Computed values

compound & space group & case & theory & remark & bulk modulus B0 [GPa] \\
\hline
WRhNi2 intermetallic & No. 123 & on the lattice of TaRhNi2 & PBEsol & - & 251 \\
barium uranium cobalt sulfide Ba2UCoS6 & No. 225 & - & PBEsol & - & 82 \\
Sc4SbTe3 & No. 25 & - & PBEsol & - & 70 \\
AgGa2S3Cl & No. 8 & - & PET-MAD-S 1.6 (machine-learned potential) & - & 33 \\
Na2TlPS4 & I-42m & - & SevenNet-l3i5 (machine-learned potential) & doubtful: the cell is unstable against strain in DFT & 23 \\
barium strontium aluminum fluoride BaSrAl2F10 & No. 5 & - & PET-MAD-S 1.6 (machine-learned potential) & - & 21 \\
V6C3N & R3 & - & PET-MAD-S 1.6 (machine-learned potential) & - & 249 \\
ordered Sn3.5Si2.5C & No. 160 & - & PET-OMAD-S (machine-learned potential) & - & 67 \\
BaEuAg2Cu2Ge4 & No. 21 & - & r2SCAN & - & 74 \\
MnRhGa & Pnma & - & PBEsol & not the ground state & 150 \\
Nb3WPt8 intermetallic & No. 71 & - & PBEsol & - & 275 \\
CrPt6In intermetallic & No. 123 & - & MACE-MPA-0 (machine-learned potential) & - & 211 \\